Calculated properties

Ag at an interstitial site in disilicon dinitride oxide (Cmc2_1, orthorhombic) was studied in HSE, where its nearest-neighbour distance dNN of Ag (neighbour: O), charge +1 equals 2.33 Å and its nearest-neighbour distance dNN of Ag (neighbour: O), charge -1 equals 2.26 Å.
B migration by the interstitial mechanism in hcp Ru (P63/mmc) (path: the lowest for long-range travel along one line) was studied in GGA-PBEsol (remark: a rival form or path lies close; this method missed its lab check), where its migration barrier at a hydrostatic volumetric strain of -1.5% equals 1.903 eV, its migration barrier at a hydrostatic volumetric strain of +1.5% equals 1.776 eV, its activation energy for migration under -2% biaxial strain in the (001) plane equals 2.517 eV, its activation energy for migration under +2% biaxial strain in the (001) plane equals 1.269 eV, its hopping barrier at ε = -1% under uniaxial stress σ ∥ [100] equals 1.939 eV and its hopping barrier at ε = +1% under uniaxial stress σ ∥ [100] equals 1.714 eV.
Within HSE06 on r²SCAN geometries, InGaZnO4 (R3m) with Be on 25% of the Zn sites (3.1×10²¹ cm⁻³) (crystal with Ga and Zn in separate layers, periodic array of neutral dopants, at the undoped r2SCAN lattice, no spin-orbit coupling) (remark: this method missed its lab check) is found to have a calculated Δ(EC − EV) on doping for the host-like band edges of 0.130 eV.
As on O's site in anatase TiO2 (I41/amd) was studied in HSE (remark: this charge state isn't settled), where its nearest-neighbour distance dNN of As (neighbour: O), charge +7 equals 1.72 Å, its Δr(As) from the lattice site, q = +7 equals 1.88 Å, its nearest-neighbour distance dNN of As (neighbour: O), charge +5 equals 1.78 Å, its Δr(As) from the lattice site, q = +5 equals 2.14 Å, its nearest-neighbour distance dNN of As (neighbour: Ti), charge -1 equals 2.33 Å and its Δr(As) from the lattice site, q = -1 equals 0.84 Å.
the aqueous-phase reaction between H2O and GeF2(GeH3)2 forming GeH4 and GeF2(OH)(GeH3) (1 M undissociated species in pure water, implicit solvent only) was studied in DLPNO-CCSD(T)/CBS//B3LYP-D4 plus ωB97M-V/SMD solvation (remark: checked against only a few measurements), where its free energy of reaction ΔGr (T = 25 °C) equals -20.1 kJ mol⁻¹.
Within transition-state theory on RPBE//r²SCAN+rVV10, the etch step (*Si)2(*SiH)Si(OH) + HF(g) + H2O(g) → (*Si)2(*SiH)SiF + H2O(g) + H2O(g) (HF replacing OH, with H2O as the proton's relay) on Si(100)-(2×1):H,OH in which every dimer carries one OH and one H and every OH sits on the same side of the row (surface area of 1.18 nm² per cell) (remark: r2SCAN+rVV10 missed its lab check on barriers; a higher saddle may lie on the way; the products lie above the transition state) is found to have a log10 of the rate coefficient in s⁻¹ for crossing the activation barrier from the adsorbed state, 25 °C of -3.7, a log10 of the rate coefficient in s⁻¹ for crossing the activation barrier from the adsorbed state, 250 °C of 2.8 and a log10 of the rate coefficient in s⁻¹ for crossing the activation barrier from the adsorbed state, 600 °C of 6.2.
the gas-phase reaction HfCl4 + HOSiH2OSiH2OH → Hf(OSiH2OSiH2OH)Cl3 + HCl (path: direct proton transfer from the second OH; second reactant: a molecular model of a pair of neighbouring silanols; surface modeled: silica) was studied in transition-state theory with Eckart tunneling on PW6B95-D3(BJ)//ωB97X-D3(BJ) (remark: not checked against measurements; overstated, as the saddle lies below the reactants), where its log10 k_HPL at 100 °C (k in cm³/molecule/s) equals -9.6, its log10 k_HPL at 200 °C (k in cm³/molecule/s) equals -10.0, its log10 k_HPL at 300 °C (k in cm³/molecule/s) equals -10.8 and its log10 k_HPL at 400 °C (k in cm³/molecule/s) equals -11.5.
[Ag(CN)(H2O)] (solvent: water) (linear, singlet, ligand bound by 1 C; ligand, in any protonation state: cyanide) was studied in ωB97M-V/SMD//B3LYP-D4 with 12 explicit outer waters, where its total charge on the outer waters from IAO population analysis equals 0.11 e.
Within r²SCAN, an In atom (bonded to 6 O; 2.56 Å from the defect) at interstitial H (charge -1; as a hydroxyl; nearest metals In at 2.3 Å, Zn at 2.4 Å, In at 2.6 Å, In at 2.7 Å and In at 3.4 Å) in amorphous phase of In-Ga-Zn-O with 4:1:1 cation stoichiometry (remark: not checked against measurements; a learned potential made the glass; it may ionize in a larger cell; metals trap two of the electrons, and in HSE06 such forms are almost never as stable as charge +1; includes a lasting rearrangement of the glass; without the cell's charged background, about 0.2 eV higher per unit of positive charge; with the core hole its sign may differ) is found to have a ΔEB(In 1s, initial state) with respect to the pristine-film In average of -0.02 eV and an In 1s binding energy shift in the initial-state approximation, relative to the same atom without the defect of -0.16 eV.
Within r²SCAN+rVV10, Ru_5/TiN(100) (clean surface) (lowest-energy 2D structure, lying flat) is found to have a shortest Ru-Ru distance in the cluster of 2.40 Å, a shortest distance to a surface N atom of 1.98 Å, a Σq_Bader over the cluster atoms of -0.85 e, a Σm_Hirshfeld over the cluster atoms (spin only) of 2.0 Bohr magnetons and an adhesion energy relative to the free cluster frozen in its supported geometry (positive = bound) of 11.32 eV.
Within r²SCAN, an O atom (bonded to 1 In, 1 Ga and 2 Zn; 3.84 Å from the defect) at interstitial H (charge -1; as a hydroxyl; nearest metals Zn at 2.5 Å, Zn at 2.5 Å, Ga at 2.7 Å, In at 2.9 Å and Ga at 3.0 Å) in InGaZnO4 (amorphous) (remark: such values missed their lab check; a learned potential made the glass; it may ionize in a larger cell; metals trap two of the electrons, and in HSE06 such forms are almost never as stable as charge +1) is found to have a ¹⁷O quadrupole coupling constant (C_Q) of -2.37 MHz and an EFG tensor asymmetry of 0.80.
An In atom (bonded to 6 O; 3.46 Å from the defect) at interstitial H (charge +1; as a hydroxyl; nearest metals Zn at 2.5 Å, Zn at 2.5 Å, Zn at 2.5 Å, Ga at 3.2 Å and Ga at 3.2 Å) in amorphous phase of In-Ga-Zn-O with 1:2:1 cation stoichiometry was studied in r²SCAN (remark: such values missed their lab check, which had only other elements; a learned potential made the glass), where its ¹¹⁵In NMR quadrupolar coupling parameter C_Q equals -205 MHz and its EFG tensor asymmetry equals 0.81.
The jump of one host Si atom into a neighboring Si vacancy in pentatungsten trisilicide (I4/mcm, tetragonal) (3.79 Å hop from Si 4a to Si 8h, jump vector (0.33, -0.17, -0.25) in fractional coordinates) was studied in PBEsol + a wind-force scattering model (remark: the same calculation in r2SCAN missed its lab check; its sign is often wrong in transition metals), where its electron-wind coefficient K = Z*_wind ρ for current along the jump (negative for a push along the electron flow) equals 94 μΩ-cm.
Within HSE06-D3(BJ)//r²SCAN+rVV10, the reaction Mg(C5H5)2(g) → MgC5H5* + C5H5* (dissociative adsorption; MgC5H5 goes to the Ga atom and C5H5 to the N atom) at two top atoms that surface each other across a trough (bare Ga and bare N) on clean GaN(11-20) (1.14 nm² cell) (remark: r2SCAN+rVV10 missed its lab check on barriers; a higher saddle may lie on the way; a lower path may exist; crowded by its periodic images; one fragment hasn't reached its own site; the saddle covers only a later part of the step) is found to have a barrier height referenced to the adsorbed state of 2.93 eV, a transition state energy with respect to the isolated reactants of 0.82 eV, a reverse barrier of 1.79 eV and an overall kinetic barrier (largest cumulative energy climb between any state and a later one) of 2.93 eV.
AlN (wurtzite), In content 33.3% of cation sites (σ = 0, Al32In16N48 SQS (one configuration), lowest path found for P reversal of 48 f.u., no constraint on the path) was studied in GGA-PBEsol (remark: not checked against measurements), where its polarization reversal barrier equals 93.3 meV per formula unit.
Within r²SCAN, a Zn atom (bonded to 3 O at 1.85 to 1.93 Å) in amorphous phase of In-Ga-Zn-O with 1:3:6 cation stoichiometry (undefected host, quenched structure no. 2) (remark: such values missed their lab check; a learned potential made the glass) is found to have a nuclear quadrupole coupling constant C_Q of ⁶⁷Zn of 55.3 MHz and an EFG tensor asymmetry of 0.38.